## Cu4 Lu2 O5 (space group P2₁/m, monoclinic)
r2SCAN results
shear modulus of elasticity: 32 GPa
Young's modulus (Y): 89 GPa

## Al2 C5 Zr4 (space group P3̄m1, trigonal)
r2SCAN results
ΔH_f: -0.75 eV atom⁻¹

## Ge4 La2 Pd1 Rh3 (space group P4̄m2, tetragonal)
linear response in r²SCAN results
dimensionless e-ph coupling constant: 0.86

## Ga1 Sb1 Te1 Zn1 (space group R3m, rhombohedral), temperature: 300
Boltzmann equation in PET-MAD, on a structure that the potential relaxed and DFT didn't results
ratio of coherences' conductivity κ_C to total lattice thermal conductivity at 300 K (Boltzmann equation, machine-learned force field): 0.60 %
relative weight of the four-phonon channel in the scattering of phonons that carry heat, from MLIP-based Boltzmann transport at 300 K: 13.2 %
MLIP-BTE mean free path Λ_50 at 50% thermal conductivity accumulation at 300 K: 199.2 nm
BTE-calculated a-axis lattice thermal conductivity κ_L at T = 300 K using a machine learning potential (MLP): 18.35 W m-1 K-1
lattice thermal conductivity along the b axis at 300 K from the Boltzmann transport equation with a machine-learning potential: 18.35 W m-1 K-1
κ_L,c(300 K) from MLIP + phonon BTE: 18.94 W m-1 K-1